First-principles data

CdB2O4 (I4/m), -2.4% uniaxial strain along [001] by GGA-PBEsol => effective mass of electrons 0.60 m₀